When randomly located zirconium vacancy defects (V_Zr) in ZrAl (space group Cmcm, no. 63) (6.2 per 100 lattice sites, or 12% of the Zr sites) is calculated with PBEsol (remark: many defects may have changed form on relaxing), the typical Zr–Zr NN distance is 3.17 angstrom, the typical nearest-neighbor distance from Zr to Al is 2.83 angstrom and the typical Al–Al NN distance is 2.60 angstrom. We ran PBEsol on randomly located zirconium vacancy defects (V_Zr) in ZrN (space group Fm3̄m, no. 225) (5.8 per 100 lattice sites, or 12% of the Zr sites) and found that its typical Zr–Zr NN distance is 3.13 angstrom, its typical nearest-neighbor distance from Zr to N is 2.19 angstrom and its typical N–N NN distance is 3.08 angstrom. When randomly located aluminum vacancy defects (V_Al) in Al₃Zr (space group I4/mmm, no. 139) (D023 structure, 12.0 per 100 lattice sites, or 16% of the Al sites) is calculated with PBEsol (remark: a cell changed shape, which a film might not allow; not fully relaxed), the typical Zr–Zr NN distance is 3.90 angstrom, the typical nearest-neighbor distance from Zr to Al is 2.79 angstrom and the typical Al–Al NN distance is 2.78 angstrom.